Calculated properties

r2SCAN+rVV10 run on single W adatom on Al(111) with Zr in a quarter of its top layer (remark: this method missed its lab check on metal adatoms; the adatom is only metastable, as it can enter the surface; the adatom is metastable, as it's lower once it enters or rearranges the surface; functionals disagree on its spin; the added element's arrangement is assumed) finished: adsorption energy from the free atom (negative if bound) = -3.380 eV
r2SCAN+rVV10 run on bare β-Ga2O3(010), reaction Ga* + Al(C2H5)3(g) → [1 Al in Ga's place]* + Ga(C2H5)3(g) at a top Ga atom (originally bonded to 3 O), 1.37 nm² cell (remark: not checked against measurements; the surface is metastable, as it has a lower form) finished: reaction energy of the conversion = -2.40 eV
ωB97M-V//ωB97X-D3(BJ) run on ligand redistribution MoI₄(g) + SiH₂Cl₂(g) → MoHI₃(g) + SiHCl₂I(g) (remark: not checked against measurements) finished: reaction enthalpy at 298 K = 43.3 kJ/mol, Gibbs energy of reaction at 100 °C and 1 bar = 31.6 kJ/mol, Gibbs energy of reaction at 200 °C and 1 bar = 27.7 kJ/mol, Gibbs energy of reaction at 300 °C and 1 bar = 23.5 kJ/mol, Gibbs energy of reaction at 400 °C and 1 bar = 19.2 kJ/mol
r2SCAN ΔSCF on r2SCAN+rVV10 geometries run on Si(100)-(2×1), with one OH and one H on each dimer, and every OH on the same side of the row, Cl atom (in Cl3Sn; bonded to Sn; accepting an H bond from O; one of 3 alike) of reacted SnCl4 (split into Cl3Sn (on Si) and Cl (on Si)), coverage 0.85 per nm² (remark: its lab check passed, but had no case like this; the surface is metastable, as it has a lower form; other products may be lower) finished: core-level Cl 2p3/2 binding energy (from the vacuum level of the adsorbate-free surface, calibrated to one measured line) = 203.38 eV
DFT (r2SCAN) run on tetragonal TiSrO₃ (I4/mcm), substitutional molybdenum impurity at the titanium site, spin magnetic moments of 0 and 1 μB in charge states +2 and +1, respectively (remark: depends on the cell's size; may include a distortion of the host itself; this method missed its lab check) finished: transition level above valence band (+2/+1) = 2.02 eV, transition level below conduction band (+2/+1) = 0.28 eV
r2SCAN+rVV10 run on hydroxylated monoclinic HfO₂(1̄11) surface (2.3 terminal OH/nm², 2.3 bridging OH/nm²), N atom (in C9H16HfN2; bonded to 2 C and Hf, and to Hf of the surface; N-C 1.48 Å, N-Hf 2.23 Å, N-surface Hf 2.44 Å) of the adsorbed product of the step O-Hf(C5H5)(NMe2)2* + O → O-Hf(C5H5)(NMe2)(NMeCH2)* + OH (earlier: HfCp(NMe2)3 binds at O-H and loses NMe2 as HNMe2), adsorbed at a surface density of 0.76 × 10¹⁴ per cm² (remark: the product may have lower forms) finished: height above the adsorbate-free surface's top heavy atom = 0.8 Å
optB88-vdW//rev-vdW-DF2 run on CH2CHCH adsorbed on Al/Ir-terminated IrAl(110) precovered with 5.9 Al(CH3) per nm², 1.02 nm² cell (remark: the same calculation in rev-vdW-DF2 missed its lab check on clean surfaces) finished: formation energy (against CH4(g) and H2(g)) = 4.12 eV, change in adsorption energy from the clean surface (positive if weaker) = 1.27 eV
r2SCAN+rVV10 run on cubic (zinc-blende) ZnS(110) with H₂S adsorbed two-thirds molecularly and one-third dissociatively as SH and H, at one molecule per surface Zn site, band of the free S-H stretch of hydrogen-bonded SH2 bonded to Zn (mixed with the S-H stretch of SH bonded to Zn; one mode per cell), slab model with a cell area of 1.2 nm² finished: mean length of the stretching bonds = 1.346 Å, Cartesian force constant between the bond's two atoms (along the bond) = 24.6 eV/Å², share of the named motion in the band = 75 %
RPBE on rescaled r2SCAN geometries run on one oxygen atom introduced into the amorphous Ta₃₉Al₁₄N₄₇ structure, one supercell, rate-limiting saddle of the lowest-barrier percolating path, Ta at 2.01 and 2.04 Å and Al at 2.19 Å nearby, without ZPE (remark: not checked against measurements; an unconverged hop may be higher; for H in metallic glasses such barriers are mostly above the measured ones; a learned potential made the glass) finished: activation energy of permeation (per atom, from triplet O2 gas) = -1.85 eV
r2SCAN+rVV10//rev-vdW-DF2 run on reaction AlH(Cp)* → AlH* + (Cp)* on Al/Cu-terminated η2-CuAl(001) (axes b < c < a) (remark: this method puts whole depositions too far uphill) finished: reaction energy (each species adsorbed separately) = -0.23 eV
DFT (PBEsol) run on wurtzite AlN with Zn on 16.7% of the cation sites and Si on 16.7% of the cation sites, (0001) film at 0% biaxial strain, one quasi-random Al32Zn8Si8N48 cell, lowest unconstrained path found for polarization reversal in 48 formula units (remark: not checked against measurements) finished: switching barrier = 90.6 meV per formula unit
r2SCAN+rVV10 run on polar orthorhombic (Pca21) HfO2 with La on 6.25% of the cation sites and P on 6.25% of the cation sites, stress-free, one quasi-random Hf28La2P2O64 cell (remark: not checked against measurements; the polar phase is strongly distorted) finished: Hill bulk modulus = 181 GPa, Hill shear modulus = 71 GPa